Q: What does r2SCAN give for a Ga atom (bonded to 4 O; 3.45 Å from the defect) at interstitial H (charge +1; as a hydroxyl; nearest metals In at 2.4 Å, In at 2.5 Å, In at 2.6 Å, Ga at 3.1 Å and In at 3.1 Å) in In-Ga-Zn oxide (amorphous, 3:1:1 metal atomic ratio) (remark: not checked against measurements; a learned potential made the glass; without the cell's charged background, about 0.2 eV higher per unit of positive charge; with the core hole its sign may differ)?
A: The initial-state chemical shift of the Ga 1s binding energy from its mean in the defect-free film is -0.18 eV and the initial-state contribution to the Ga 1s binding energy shift, referenced to the same atom with no defect present is 0.04 eV.

Task: estimate the r2SCAN result for a Ga atom (bonded to 5 O; 3.72 Å from the defect) at an O vacancy (charge 0; the missing O was bonded to 3 In; nearest metals In at 1.6 Å, In at 2.0 Å, In at 2.2 Å, Ga at 3.0 Å and Zn at 3.2 Å) in In-Ga-Zn oxide (amorphous, 4:2:3 metal atomic ratio) (remark: not checked against measurements; a learned potential made the glass; with the core hole its sign may differ).
Answer: initial-state chemical shift of the Ga 1s binding energy from its mean in the defect-free film -0.03 eV and initial-state contribution to the Ga 1s binding energy shift, referenced to the same atom with no defect present -0.05 eV

Q: What does r2SCAN give for a Ga atom (bonded to 4 O; 3.65 Å from the defect) at interstitial H (charge -1; as H on metal; nearest metals Ga at 1.6 Å, Zn at 1.8 Å, Ga at 2.9 Å, Ga at 3.2 Å and Zn at 3.2 Å) in amorphous oxide of Ga and Zn in the atomic ratio 2:1 (remark: not checked against measurements; a learned potential made the glass; usually not the lowest form at this charge; includes a lasting rearrangement of the glass; without the cell's charged background, about 0.2 eV higher per unit of positive charge; with the core hole its sign may differ)?
A: The initial-state chemical shift of the Ga 1s binding energy from its mean in the defect-free film is 0.04 eV and the initial-state contribution to the Ga 1s binding energy shift, referenced to the same atom with no defect present is 0.13 eV.

Task: estimate the r2SCAN result for a Ga atom (neighbours O at 1.85, 1.86 and 1.88 Å; H at 1.60 Å; nearest metal In at 2.97 Å; 1.6 Å from the defect) at an O vacancy holding one H (charge -1; as H on metal; the missing O was bonded to 1 In, 1 Ga and 1 Zn; nearest metals Ga at 2.0 Å, In at 2.1 Å, Zn at 2.4 Å, In at 3.2 Å and Zn at 3.5 Å) in amorphous In-Ga-Zn oxide (In:Ga:Zn = 1:1:4) (remark: not checked against measurements; a learned potential made the glass; it may ionize in a larger cell; metals trap two of the electrons, and in HSE06 such forms are almost never as stable as charge +1; without the cell's charged background, about 0.2 eV higher per unit of positive charge; with the core hole its sign may differ).
Answer: initial-state chemical shift of the Ga 1s binding energy from its mean in the defect-free film -0.01 eV and initial-state contribution to the Ga 1s binding energy shift, referenced to the same atom with no defect present 0.05 eV

Q: What does r2SCAN give for a Ga atom (bonded to 4 O; 3.15 Å from the defect) at an O vacancy holding one H (charge -1; as H on metal; the missing O was bonded to 2 In and 1 Ga; nearest metals Ga at 1.8 Å, In at 2.2 Å, In at 2.5 Å, Ga at 3.2 Å and In at 3.5 Å) in low-density a-InGaZnO4 model with ρ = 5.24 g·cm⁻³ (remark: not checked against measurements; a learned potential made the glass; metals trap two of the electrons, and in HSE06 such forms are almost never as stable as charge +1; includes a lasting rearrangement of the glass; without the cell's charged background, about 0.2 eV higher per unit of positive charge; with the core hole its sign may differ)?
A: The initial-state chemical shift of the Ga 1s binding energy from its mean in the defect-free film is 0.07 eV and the initial-state contribution to the Ga 1s binding energy shift, referenced to the same atom with no defect present is 0.15 eV.

Q: What does r2SCAN give for a Ga atom (bonded to 4 O; to 5 O without the defect; 2.81 Å from the defect) at interstitial H (charge +1; as a hydroxyl; nearest metals In at 2.6 Å, In at 2.6 Å, Ga at 2.8 Å, In at 2.8 Å and In at 3.2 Å) in amorphous oxide of In and Ga in the atomic ratio 3:1 (remark: not checked against measurements; a learned potential made the glass; includes a lasting rearrangement of the glass; without the cell's charged background, about 0.2 eV higher per unit of positive charge; with the core hole its sign may differ)?
A: The initial-state chemical shift of the Ga 1s binding energy from its mean in the defect-free film is -0.04 eV and the initial-state contribution to the Ga 1s binding energy shift, referenced to the same atom with no defect present is 0.10 eV.

Q: What does r2SCAN give for a Ga atom (bonded to 4 O; 3.86 Å from the defect) at interstitial H (charge -1; as a hydroxyl; nearest metals Zn at 2.6 Å, Ga at 2.6 Å, In at 2.8 Å, Ga at 2.9 Å and Zn at 3.3 Å) in In-Ga-Zn oxide (amorphous, 3:2:1 metal atomic ratio) (remark: not checked against measurements; a learned potential made the glass; metals trap two of the electrons, and in HSE06 such forms are almost never as stable as charge +1; includes a lasting rearrangement of the glass; without the cell's charged background, about 0.2 eV higher per unit of positive charge; with the core hole its sign may differ)?
A: The initial-state chemical shift of the Ga 1s binding energy from its mean in the defect-free film is 0.04 eV and the initial-state contribution to the Ga 1s binding energy shift, referenced to the same atom with no defect present is 0.00 eV.

Q: What does r2SCAN give for a Ga atom (bonded to 4 O; 3.36 Å from the defect) at an O vacancy (charge +2; the missing O was bonded to 2 In and 1 Ga; nearest metals In at 2.2 Å, In at 2.4 Å, Ga at 2.8 Å, Ga at 3.1 Å and Ga at 3.4 Å) in amorphous In-Ga oxide (In:Ga = 1:1) (remark: not checked against measurements; a learned potential made the glass; includes a lasting rearrangement of the glass; without the cell's charged background, about 0.2 eV higher per unit of positive charge; with the core hole its sign may differ)?
A: The initial-state chemical shift of the Ga 1s binding energy from its mean in the defect-free film is 0.07 eV and the initial-state contribution to the Ga 1s binding energy shift, referenced to the same atom with no defect present is 0.17 eV.